When the reaction O-H* + HfCp(OMe)3 → O-Hf(C5H5)(OMe)2* + MeOH (HfCp(OMe)3 = (cyclopentadienyl)trimethoxohafnium) at a full inhibitor layer of aniline (bound by aniline + OH* → C6H6N* + H2O; 4.2 per nm²) on a-HfO2 with an OH site density of 6.7 sites/nm² (10 Pa gas pressure, 1.19 nm² cell) is calculated with transition-state theory on rev-vdW-DF2//r2SCAN+rVV10 (remark: not checked against measurements; a surface atom is drawn up, over an unknown barrier; an unconfirmed saddle; one patch of a glass that a learned potential made; with estimated vibrations), the common logarithm of the net per-site reaction rate in s⁻¹ at 150 °C, competition from other reactions ignored is -26.2, the common logarithm of the net per-site reaction rate in s⁻¹ at 250 °C, competition from other reactions ignored is -22.6 and the common logarithm of the net per-site reaction rate in s⁻¹ at 350 °C, competition from other reactions ignored is -20.1.